First-principles data

Within PBEsol, a sheet of Mo2S3Se (remark: doubtful) is found to have an E_vac − E_VBM of 5.57 eV. Within rev-vdW-DF2, ZrPbTe3 (space group No. 160) is found to have a density of electronic states g(E) within roughly 0.2 eV on either side of the Fermi level of 0.327 states/eV per atom. Measurements on BaSe (Fm-3m) find a band gap of 3.7 eV. rock-salt BaSe (space group No. 225) was studied in HSE06@PBE, where its calculated energy band gap equals 2.79 eV. Co3RuGeSi3 (space group R3) was studied in PBE, where its density of electronic states g(E) within roughly 0.2 eV on either side of the Fermi level equals 0.558 states/eV per atom, its spin polarization P close to the Fermi level equals -54.88 % and its largest local magnetic moment (spin contribution) equals 0.316 μ_B. LiBiO3 (space group R-3c) was studied in PBEsol (remark: doubtful: it includes the strain energy of another functional's geometry), where its formation enthalpy equals -1.24 eV per atom. Within HSE06@PBE, AgCdPO4 (space group No. 63) is found to have a calculated minimum direct band gap of 3.594 eV. cubic perovskite AlYO3 was studied in PBE, where its hole conductivity effective mass (directional harmonic mean) equals 0.748 m0. Within PBE, CoPdSe2 (space group No. 166) (+1.2% biaxial strain in the (0001) plane) is found to have an out-of-plane strain normal to (0001) of -0.624 %. Within PBE, YSi2NbO8 (space group No. 119) is found to have an elastic constant C13 of 125.6 GPa, an elastic constant C33 of 442.4 GPa, an elastic constant C44 of 85.01 GPa, a Poisson's ratio νH in the Hill approximation of 0.297, a longitudinal sound velocity vl (polycrystalline) of 8.332 km s⁻¹ and a polycrystalline shear wave velocity of 4.480 km s⁻¹. ordered W0.5Mo0.5S1.5Se0.5 (space group No. 156) was studied in PET-OMat-S+D3(BJ) (machine-learned potential), where its V/N equals 18.1 Å3/atom. Ru3CoAl6 (space group P3m1) (+1% uniaxial strain along [1-100], other dimensions held) was studied in PBEsol, where its density of electronic states g(E) within roughly 0.2 eV on either side of the Fermi level equals 0.513 states/eV per atom, its total energy per atom referenced to zero strain equals 1.053 meV atom⁻¹ and its axial stress under uniaxial loading (tensile positive) equals 2.368 GPa. ordered AlP0.5As0.5 (space group No. 115) (+3.6% shear strain between [100] and [001]) was studied in PET-MAD-S 1.6 (machine-learned potential) (remark: without LO-TO splitting), where its top zone-centre optical mode equals 414 cm^-1.